First-principles data

cubic Y2O3, Ge at the Y position adjacent to N at the O position, charge +3, spin 1/2, on the Y site with 6 O at a mean 2.28 Å, about C1 symmetry, nucleus: Y with 5 O at 2.16 to 2.28 Å, 3.27 Å from the atom with the most spin by HSE06 (remark: the isotropic part lacks core polarization) -> isotropic part of the ⁸⁹Y hyperfine tensor -0.40 MHz, ⁸⁹Y dipolar hyperfine coupling constant T (A∥ = A_iso + 2T) -0.33 MHz